Computed values

Q: What does PBEsol give for the (001) surface of Pb2P2S7 [C2] (7.3-Å-thick slab)?
A: The valence band maximum below the vacuum level is 5.86 eV.

Task: estimate the r²SCAN result for Ca4InBi [P4mm] (remark: doubtful).
Answer: density of states N(E) averaged over approximately E_F ± 0.4 eV 0.625 states/eV per atom

Task: estimate the LDA result for CuPd2PAs [Pmm2].
Answer: density of states N(E) averaged over approximately E_F ± 0.4 eV 0.583 states/eV per atom

Q: What does r²SCAN give for HfZr3Al12 [Amm2]?
A: The ΔE_f is -0.51 eV per atom.

Task: estimate the PBE result for a neutral Si vacancy (site 1 of 6) in Ge2Si3 [Imm2] (supercell of 30 atoms).
Answer: mean radial displacement of the defect's first coordination shell (positive outward) -0.168 Å and maximum host-atom displacement Δr_max 0.233 Å

Task: estimate the PBE result for a Sb substitutional on Te (site 4 of 7) in W4SeTe7 [Cm] (dopant: Sb, 7.14%).
Answer: theoretical energy separation between the highest filled and lowest empty states 0.000 eV

Task: estimate the PBEsol result for a (311) film of Pd (about 10 Å thick, with Co for the outermost Pd).
Answer: mean NN distance 2.565 Å, thickness between the outermost atoms 8.668 Å and d_NN between a substituted site and the rest of the film 2.460 Å

Task: estimate the r²SCAN result for the (100) surface of ε-AuSn2 (3.5-Å-thick slab).
Answer: vacuum work function 4.54 eV

Task: estimate the PBEsol result for the (110) surface of Ti2AuCu [P4mm] (9.0-Å-thick slab).
Answer: density of states N(E) averaged over approximately E_F ± 0.2 eV 0.846 states/eV per atom

Q: What does MACE-MPA-0 (machine-learned potential) give for a Te substitutional on Se (site 1 of 3) in Cd2SSe [P3m1] (1-in-9 replacement)?
A: The substitution energy is 0.51 eV.

Task: estimate the LDA result for the (010) surface of NbVO5 [Cm] (7.5-Å-thick slab) (remark: doubtful: it includes the strain energy of another functional's geometry).
Answer: surface energy per unit area 0.61 J m-2

Q: What does PBE give for a neutral Ni-on-Si antisite in ScNi2Si2 [I4/mmm] (supercell of 25 atoms)?
A: The mean radial displacement of the defect's first coordination shell (positive outward) is -0.001 Å and the maximum host-atom displacement Δr_max is 0.040 Å.

Task: estimate the PBEsol result for Y3Al2InN6 [P31m].
Answer: cell parameter a 6.138 Å and c-axis length 5.439 Å

Task: estimate the PBEsol result for a neutral Mn vacancy (next to 4 Mn and 4 Si) in D03 Mn3Si (supercell of 32 atoms) (remark: doubtful).
Answer: density of states N(E) averaged over approximately E_F ± 0.4 eV 0.854 states/eV per atom, spin polarization near the Fermi level 73.72 %, total magnetization of the cell 7.161 Bohr magnetons and largest local magnetic moment (spin contribution) 2.290 Bohr magnetons

Q: What does AM05 give for a Si substitutional on Sb in GeSb2Te4 [R-3m] (1-in-8 replacement)?
A: The density of states N(E) averaged over approximately E_F ± 0.4 eV is 0.408 states/eV per atom.

Task: estimate the r²SCAN+D4 result for rock-salt NaF [Fm-3m].
Answer: ω_max(Γ) of the simulation cell 300.8 1/cm